Calculated properties

zinc oxide (ZnO) (space group I4cm, No. 108), (110)-oriented surface, t_film = 13.5 Å
functional: SevenNet-l3i5 (machine-learned potential)
surface formation energy: 0.86 J/m2